Calculated properties

1. rutile tin dioxide (P4_2/mnm), Ag incorporated on the Sn sublattice, charge 0, spin 1/2, about C2h symmetry, nucleus: Sn with 6 O at 2.02 to 2.07 Å, 3.21 Å from the atom with the most spin, mean of 2 alike: PBEsol on HSE06 geometries (remark: the isotropic part lacks core polarization) isotropic ¹¹⁹Sn hyperfine coupling constant A_iso 120 MHz, axial component b of the tin-119 hyperfine tensor (A∥ = A_iso + 2b) -4.57 MHz
2. silicon, substitutional Sn paired with substitutional Te, charge +1, spin 1/2, about C3v symmetry, nucleus: Sn with 3 Si at 2.51 to 2.52 Å and 1 Te at 2.83 Å, part of the defect, 4.35 Å from the atom with the most spin: DD-PBE0 on HSE06 geometries (remark: probably depends on the cell's size; the isotropic part lacks core polarization) isotropic ¹¹⁹Sn hyperfine coupling constant A_iso -8.98 MHz, axial component b of the tin-119 hyperfine tensor (A∥ = A_iso + 2b) -31.9 MHz